Calculated properties

## ordered PbS0.6Te0.4 (C2/m)
AM05 results
volume: 29 Å³ per atom